DFT results

Within DFT-HSE06, B6P [R-3m] (temperature: 300, grain: 100) is found to have a component of the lattice thermal conductivity tensor along c at 300 K (DFT-HSE06, BTE) of 206.14 W/m-K. When it is measured, the thermal conductivity is 0.38 W/(cm K), or 38 W/(m K) (polycrystal, 298 K, impure oligocrystalline sample). Within DFT-r2SCAN, the (11-1) ScLaNaSbO6 surface [Pc] is found to have a surface energy of 1.26 J/m2. K2ZnH4 [Pnma] was studied in DFT-HSE06, where its calculated band gap equals 5.26 eV. Within r²SCAN+rVV10, Ag3SbSe2S2 [C2] is found to have a total magnetic moment per atom of 0.00 Bohr magnetons per atom. In3AgP2Te2 [P-4m2] was studied in DFT-HSE06, where its calculated band gap equals 0.71 eV. Within G0W0@r²SCAN, with spin-orbit coupling where it matters, at 300 K, MgNaBO3 [C2/c] is found to have a G0W0 hole density-of-states effective mass of 2.58 m_0. Within GW (G0W0@r²SCAN), Ba4Pt3O9 [P1] (start: r²SCAN) is found to have a calculated band gap of 3.81 eV. Within DFT-HSE06, Hg2MgSe2S [Cmc21] is found to have an average volume per atom of 27.1 Å^3/atom.